Computed values

| formula | space group | case | experimental value | theory | result |
|---|---|---|---|---|---|
| ilmenite sodium metabismuthate | R-3 | (0001) surface | - | r2SCAN+rVV10 | semilocal IP 6.07 eV; electron affinity (semilocal DFT) 4.35 eV |
| ordered In0.5Al0.5F3 | R-3 | (01-12) surface, against: InP | - | r2SCAN | semilocal IP 11.36 eV; electron affinity (semilocal DFT) 5.08 eV |
| RhBO3 | R-3c | (10-14) surface | - | r2SCAN+rVV10 | semilocal IP 6.61 eV; electron affinity (semilocal DFT) 4.99 eV |
| AuBO3 | P63/mmc | (11-22) surface | - | r2SCAN+rVV10 | semilocal IP 6.99 eV; electron affinity (semilocal DFT) 6.19 eV |
| α-gallium sesquioxide | R-3c | (11-20) surface, against: GaAs | Ga2O3 (C2/m): electron affinity 4 eV | r2SCAN+rVV10 | semilocal IP 8.58 eV; electron affinity (semilocal DFT) 4.99 eV; conduction band offset relative to GaAs (semilocal DFT) -0.89 eV; hole barrier ΔEv from GaAs with a semi-local functional 3.45 eV; limiting barrier height for carriers from GaAs without a hybrid functional -0.89 eV |
| HgAl2Te4 | I-42m | (001) surface | - | r2SCAN+rVV10 | semilocal IP 4.98 eV; electron affinity (semilocal DFT) 3.66 eV |
| LiAgF6 | P-31c | (0001) surface | - | r2SCAN+rVV10 | semilocal IP 10.58 eV; electron affinity (semilocal DFT) 8.60 eV |
| alpha-anhydrous magnesium chloride | R-3m | (10-14) surface | - | r2SCAN+rVV10 | semilocal IP 7.97 eV; electron affinity (semilocal DFT) 1.62 eV |
| TlBO3 | P6322 | (10-12) surface | - | r2SCAN+rVV10 | semilocal IP 6.74 eV; electron affinity (semilocal DFT) 5.80 eV |
| potassium metaarsenite | Pbcm | (100) surface | - | r2SCAN+rVV10 | semilocal IP 5.87 eV; electron affinity (semilocal DFT) 1.75 eV |
| NbSe2Br2 | C2/m | (001) surface | - | r2SCAN+rVV10 | semilocal IP 5.35 eV; electron affinity (semilocal DFT) 4.29 eV |
| CuSiBS4 | I-4 | (102) surface | - | r2SCAN+rVV10 | semilocal IP 5.77 eV; electron affinity (semilocal DFT) 4.26 eV |
| PbCu2GeS4 | P3121 | (0001) surface, against: CdTe | - | r2SCAN+rVV10 | semilocal IP 4.62 eV; electron affinity (semilocal DFT) 3.34 eV |
| Rb2K2In2O3 | P-1 | (010) surface | - | r2SCAN+rVV10 | semilocal IP 1.83 eV; electron affinity (semilocal DFT) 0.82 eV |
| ordered CuI0.5Br0.5 | P4/nmm | (001) surface | - | r2SCAN+rVV10 | semilocal IP 4.72 eV; electron affinity (semilocal DFT) 3.22 eV |
| TlZnAsS3 | Cmce | (001) surface | - | r2SCAN+rVV10 | semilocal IP 4.91 eV; electron affinity (semilocal DFT) 2.82 eV |